{"formula": "IrPd2Zn5", "sg": "I4/mmm", "case": "neutral C_i center, 32-atom host supercell", "xc": "OFR2", "density of states within about 0.4 eV of the Fermi level [states/eV per atom]": 0.290}
{"formula": "At", "sg": "Cmce", "case": "atomically thin sheet, N = 4 layers", "xc": "HSE06+D3", "ionization potential [eV]": 6.06}
{"formula": "BiTi6Zn", "sg": "Pm-3", "case": "neutral Bi_Zn center, 32-atom cell, μi = μi(pure element)", "xc": "DFT-PBEsol", "defect formation energy [eV]": -0.27}
{"formula": "AsHLi2Sr", "sg": "Cmcm", "xc": "PET-OMat-S (machine-learned potential)", "lowest optical phonon at the zone centre (negative if imaginary) [cm⁻¹]": 55.98}